Simulation summary

## melt-quenched amorphous InGaZnO4 (quench rate 270 K/ps), Ga atom (bonded to 4 O; 3.79 Å from the defect) at an O vacancy holding one H (charge -1; as H on metal; the missing O was bonded to 2 In, 1 Ga and 1 Zn; nearest metals Ga at 1.8 Å, Zn at 1.9 Å, In at 2.3 Å, In at 3.5 Å and In at 3.6 Å)
LAK on r2SCAN geometries results
remark: such values missed their lab check; a learned potential made the glass; metals trap two of the electrons, and in HSE06 such forms are almost never as stable as charge +1; includes a lasting rearrangement of the glass
NQCC C_Q for Ga-71: 16.0 MHz

## amorphous Ga-Zn-O with Ga:Zn = 5:1, Ga atom (bonded to 4 O; 3.47 Å from the defect) at an O vacancy holding one H (charge -1; as H on metal; the missing O was bonded to 3 Ga; nearest metals Ga at 1.5 Å, Ga at 1.7 Å, Ga at 1.9 Å, Ga at 3.3 Å and Ga at 3.5 Å)
r²SCAN results
remark: such values missed their lab check; a learned potential made the glass; metals trap two of the electrons, and in HSE06 such forms are almost never as stable as charge +1
NQCC C_Q for Ga-71: -18.5 MHz
ηQ: 0.32

## amorphous In-Ga-Zn oxide (In:Ga:Zn = 1:2:1), Ga atom (bonded to 4 O at 1.80 to 1.87 Å), defect-free, quenched sample 1
LAK on r2SCAN geometries results
remark: such values missed their lab check; a learned potential made the glass
NQCC C_Q for Ga-71: 29.6 MHz

## amorphous In-Ga-O with In:Ga = 2:1, Ga atom (bonded to 5 O; 3.13 Å from the defect) at an O vacancy holding two H (charge 0; as two H on metals; the missing O was bonded to 3 In and 1 Ga; nearest metals Ga at 1.9 Å, In at 2.2 Å, In at 2.3 Å, In at 2.5 Å and In at 3.4 Å)
r²SCAN results
remark: such values missed their lab check; a learned potential made the glass; the sign means little, as η is near 1
NQCC C_Q for Ga-71: 12.3 MHz
ηQ: 0.96

## amorphous multicomponent oxide with In, Ga and Zn cations in a mole ratio of 3:1:2, Ga atom (bonded to 4 O at 1.84 to 1.88 Å) (the higher in coupling of 2 such), no defects, quench #4
LAK on r2SCAN geometries results
remark: such values missed their lab check; a learned potential made the glass
NQCC C_Q for Ga-71: 9.8 MHz

## amorphous multicomponent oxide with In, Ga and Zn cations in a mole ratio of 4:1:1, Ga atom (bonded to 4 O; to 5 O without the defect; 2.45 Å from the defect) at an O vacancy (charge +2; the missing O was bonded to 3 In and 1 Ga; nearest metals In at 2.2 Å, In at 2.3 Å, In at 2.4 Å, Ga at 2.4 Å and In at 3.1 Å)
HSE06 on r2SCAN geometries results
remark: such values missed their lab check; a learned potential made the glass
NQCC C_Q for Ga-71: 10.9 MHz

## amorphous In-Ga oxide (In:Ga = 1:5), Ga atom (bonded to 5 O at 1.84 to 2.05 Å), defect-free, quenched sample 2
HSE06 on r2SCAN geometries results
remark: such values missed their lab check; a learned potential made the glass
NQCC C_Q for Ga-71: 18.8 MHz

## amorphous In-Ga-O with In:Ga = 1:1, Ga atom (neighbours O at 1.87, 1.90, 1.94 and 1.99 Å; H at 1.69 Å; nearest metal In at 3.10 Å; 1.69 Å from the defect) at interstitial H (charge -1; as H on metal; nearest metals Ga at 1.7 Å, In at 2.0 Å, In at 2.7 Å, Ga at 3.0 Å and In at 3.6 Å)
LAK on r2SCAN geometries results
remark: such values missed their lab check; a learned potential made the glass; usually not the lowest form at this charge
NQCC C_Q for Ga-71: 10.2 MHz
ηQ: 0.40